Zr5Sb3S (P6_3/mcm, No. 193)
functional: r²SCAN
cell volume per atom: 21.0 Å³ per atom